Calculated properties

With HSE, we obtain for Ru2GeZn (P4/mmm) a min. optical phonon freq. at Γ (imag. as negative) of 100.4 cm⁻¹.
Calculations on CuNiZrSi2 (I-4m2) (uniaxially strained by +1.2% along [100]) with SevenNet-l3i5 (machine-learned potential) yield a min. optical phonon freq. at Γ (imag. as negative) of 136.5 cm⁻¹.